tetragonal Ca2La4In2SO [#139] / DFT (PBEsol) / calculated band gap Eg: 0.00 eV